Computed values

ZrHfTeSe [Pm, no. 6], 1 + 1 superlattice | r²SCAN | mean separation ⟨d⟩ between zirconium and its 8 closest neighbors: 2.962 Å | mean separation ⟨d⟩ between hafnium and its 8 closest neighbors: 2.936 Å